Formula, System, Theory, Remark, Energy of the molecule beside the bond before it reacts (relative to the free gas and the empty glass) [eV]
"amorphous SiOC (9 at.% C, no H, modeled as Si42C10O64)", "reaction Si-O + CH3OH → Si-OCH3 + H-O of one molecule with one Si-O bond, for one representative 1.67 Å Si–O bond, attacked Si coordinated by 3 O and 1 C, leaving O by 2 Si, Si–O–Si angle 131°", PBE0-D3(BJ) on r2SCAN+rVV10 geometries, not checked against measurements; the glass is a bond-switching model; other bonds change too, -0.55
glassy GeSe, "reaction Ge-Se + CH3OH → Ge-OCH3 + H-Se of one molecule with one Ge-Se bond, one typical site, bond length 2.4 Å, attacked Ge bound to 2 Se and 2 Ge, leaving Se bound to 2 Ge with a bond angle of 96°", PBE0-D3(BJ) on r2SCAN+rVV10 geometries, not checked against measurements; a learned potential made the glass, -0.68
Si36F8O68 model of FSG (SiOF) containing 7 atom % F, "reaction Si-O + HBr → Si-Br + H-O of one molecule with one Si-O bond, single bond of length 1.62 Å chosen for a low saddle-point energy, nearest neighbours 1 F and 3 O for the attacked Si and 2 Si for the leaving O, angle at the latter 122°", rev-vdW-DF2 on r2SCAN+rVV10 geometries, not checked against measurements; the glass is a bond-switching model, 0.12
amorphous sp²-bonded BN, "reaction B-N + H2S → B-SH + H-N of one molecule with one B-N bond, at one 1.48 Å bond picked for a low transition state and for a low product, with the attacked B bonded to 3 N, and the leaving N to 3 B at angles of 102° and 143° to the bond", r2SCAN+rVV10, not checked against measurements; the glass is a bond-switching model, -0.53
borophosphosilicate glass with three B and two P to 14 Si (modelled as Si28B6P4O75), "reaction P=O + H2 → P(H)-OH of one molecule with one P=O bond, at one 1.45 Å bond picked as typical, with the attacked P bonded to O at 1.45, O at 1.56, O at 1.56 and O at 1.58 Å, and the double bond's O to 1 P", rev-vdW-DF2 on r2SCAN+rVV10 geometries, not checked against measurements; the glass is a bond-switching model, 0.35
glassy As2Se3, "reaction As-Se + H2 → As-H + H-Se of one molecule with one As-Se bond, at one 2.46 Å bond picked as typical, with the attacked As bonded to 3 Se, and the leaving Se to 1 Se and 1 As at an angle of 108° to the bond", rev-vdW-DF2 on r2SCAN+rVV10 geometries, not checked against measurements; a learned potential made the glass, 0.58
amorphous SiO2 of low density, "reaction Si-O + HCl → Si-Cl + H-O of one molecule with one Si-O bond, at one 1.62 Å bond picked as typical, with the attacked Si bonded to 4 O, and the leaving O to 2 Si at an angle of 123° to the bond", r2SCAN on r2SCAN+rVV10 geometries, not checked against measurements; the glass is a bond-switching model, -0.16
hydrogenated amorphous silicon carbonitride (SiCN:H) with 21% H (modelled as Si46N32C26H28), "reaction Si-N + H2 → Si-H + H-N of one molecule with one Si-N bond, at one 1.79 Å bond picked as typical, with the attacked Si bonded to 4 N, and the leaving N to 3 Si at angles of 115° and 124° to the bond", rev-vdW-DF2 on r2SCAN+rVV10 geometries, not checked against measurements; the glass is a bond-switching model; this glass's gap and easiest reactions may be those of defects, 0.48
glassy SnO2, "reaction Sn-O + HBr → Sn-Br + H-O of one molecule with one Sn-O bond, bond selected as typical, Sn–O distance 2.05 Å, first shell of 6 O for the attacked Sn and 3 Sn for the leaving O, Sn–O–Sn angles involving the bond 102°, 130°", PBE0-D3(BJ) on r2SCAN+rVV10 geometries, not checked against measurements; a learned potential made the glass; other bonds change too; the search is unsure in glasses with a metal; includes a lasting rearrangement of the glass, 4.40
amorphous hydrogenated silicon carbide (a-SiC:H) containing 42 at.% hydrogen (Si40C44H60 model), "reaction Si-CH3 + H2S → Si-SH + CH4 of one molecule with one Si-CH3 bond, single typical site, bond length 1.86 Å, first shell of target Si: 4 C, of leaving C: 3 H and 1 Si, angles to the bond at C: 107°, 113°, 114°", PBE0-D3(BJ) on r2SCAN+rVV10 geometries, not checked against measurements; the glass is a bond-switching model, -0.13
porous organosilicate glass (SiCOH) with two methyl groups to three Si (modelled as Si27C18O45H54), "reaction Si-O + H2S → Si-SH + H-O of one molecule with one Si-O bond, at one 1.63 Å bond picked as typical, with the attacked Si bonded to 3 O and 1 C, and the leaving O to 2 Si at an angle of 143° to the bond", r2SCAN on r2SCAN+rVV10 geometries, not checked against measurements; the glass is a bond-switching model, -0.18
"hydrogenated amorphous silicon, with 10% H (modelled as H12Si108)", "reaction Si-Si + HBr → Si-Br + H-Si of one molecule with one Si-Si bond, at one 2.43 Å bond picked for a low transition state, with the attacked Si bonded to 4 Si, and the leaving Si to 4 Si at angles of 94°, 104° and 126° to the bond", r2SCAN on r2SCAN+rVV10 geometries, not checked against measurements; a learned potential made the glass; some cells of the glass have a lower form, -0.07
glassy In2O3, "reaction In-O + NH3 → In-NH2 + H-O of one molecule with one In-O bond, for one 2.15 Å In–O bond giving a low product, where the attacked In has 6 O nearest neighbours and the leaving O has 4 In at 95°, 103° and 124° to the bond", r2SCAN+rVV10, not checked against measurements; a learned potential made the glass; the search is unsure in glasses with a metal, 0.84
glassy ZnSnO3, "reaction Sn-O + NH3 → Sn-NH2 + H-O of one molecule with one Sn-O bond, scission of one typical 2.04 Å bond, first shell of attacked Sn: 6 O, of departing O: 2 Sn + 1 Zn, O-centered angles involving this bond 127° and 128°", rev-vdW-DF2 on r2SCAN+rVV10 geometries, not checked against measurements; a learned potential made the glass; other bonds change too; the search is unsure in glasses with a metal; includes a lasting rearrangement of the glass, 1.45
glassy GeO2, "reaction Ge-O + HBr → Ge-Br + H-O of one molecule with one Ge-O bond, attack on Ge bonded to 4 O, cleaving one typical 1.76 Å bond to O that bridges 2 Ge at 116°", r2SCAN on r2SCAN+rVV10 geometries, not checked against measurements; a learned potential made the glass, 0.30
glassy GeSe2, "reaction Ge-Se + HF → Ge-F + H-Se of one molecule with one Ge-Se bond, breaking one 2.56 Å bond, chosen for its low saddle-point energy, between an attacked Ge with 2 Se ligands and a leaving Se linking 2 Ge at an angle of 111°", r2SCAN on r2SCAN+rVV10 geometries, not checked against measurements; a learned potential made the glass, -0.01